LAK predicts that CoPtCu (space group I4mm) (on the lattice of CoNiCu) has a net magnetic moment of 0.71 μB/atom.